tetragonal perovskite lead titanate, +2% equibiaxial strain in (001), other strain components zero by GW (G₀W₀@LDA) -> calculated bandgap energy 3.25 eV
Ge$_{2}$C$_{3}$ (R3m, No. 160), -1% (0001) biaxial strain by GFN1-xTB (tight binding) -> electronic DOS in a window of about ±0.2 eV centered on the Fermi energy 0.179 states/eV per atom, E$_{strained}$ − E$_{unstrained}$ 3.043 meV/atom, mean in-plane stress σ$_{∥}$ (positive = tensile) -4.441 GPa
CuBS$_{2}$ (I$\bar{4}$2d, No. 122) by LDA -> V/N 13.5 Å^3/atom
Al$_{8}$CuRh$_{2}$Co (Cmmm, No. 65), -1% (100) biaxial strain by PBE -> electronic DOS in a window of about ±0.4 eV centered on the Fermi energy 0.420 states/eV per atom, E$_{strained}$ − E$_{unstrained}$ 2.386 meV/atom, mean in-plane stress σ$_{∥}$ (positive = tensile) -2.292 GPa